Calculated properties

SrMgAu2Ge2 (space group P-3m1)
functional: r2SCAN meta-GGA
colour CIELAB (L*): 71
colour CIELAB (a*): 9
colour CIELAB (b*): 4
colour CIELAB (C*): 9

HfNi2Zn (space group P6_3/mmc, #194)
functional: r2SCAN meta-GGA
colour CIELAB (L*): 77
colour CIELAB (a*): 3
colour CIELAB (b*): 9
colour CIELAB (C*): 9

Ca4PdAg2 (space group R-3m)
functional: r2SCAN meta-GGA
colour CIELAB (L*): 85
colour CIELAB (a*): -5
colour CIELAB (b*): 11
colour CIELAB (C*): 12

ZrSe (space group P6_3/mmc, #194)
functional: r2SCAN meta-GGA
colour CIELAB (L*): 76
colour CIELAB (a*): -2
colour CIELAB (b*): 4
colour CIELAB (C*): 4

BaMgRhIn3 (space group Pmma, #51)
functional: r2SCAN meta-GGA
colour CIELAB (L*): 79
colour CIELAB (a*): 1
colour CIELAB (b*): 2
colour CIELAB (C*): 2

Zr2TaIn (space group P4/mmm, #123)
functional: r2SCAN meta-GGA
colour CIELAB (L*): 75
colour CIELAB (a*): 3
colour CIELAB (b*): -4
colour CIELAB (C*): 5

TiV4Ga (space group Cmmm)
functional: r2SCAN meta-GGA
colour CIELAB (L*): 77
colour CIELAB (a*): 2
colour CIELAB (b*): -4
colour CIELAB (C*): 4

DyNi2Si2 (space group I4/mmm)
functional: r2SCAN meta-GGA
colour CIELAB (L*): 70
colour CIELAB (a*): 9
colour CIELAB (b*): 3
colour CIELAB (C*): 9

Ta3NbV8 (space group P3m1)
functional: r2SCAN meta-GGA
colour CIELAB (L*): 84
colour CIELAB (a*): -2
colour CIELAB (b*): 1
colour CIELAB (C*): 3

Ni6Si2B (space group P-62m, #189)
functional: r2SCAN meta-GGA
colour CIELAB (L*): 77
colour CIELAB (a*): -1
colour CIELAB (b*): 4
colour CIELAB (C*): 4

Y6Rh5Zn (space group Immm)
functional: r2SCAN meta-GGA
colour CIELAB (L*): 71
colour CIELAB (a*): 11
colour CIELAB (b*): 6
colour CIELAB (C*): 13

Ba4SrAg5 (space group P4/mmm, #123)
functional: r2SCAN meta-GGA
colour CIELAB (L*): 66
colour CIELAB (a*): -3
colour CIELAB (b*): -16
colour CIELAB (C*): 16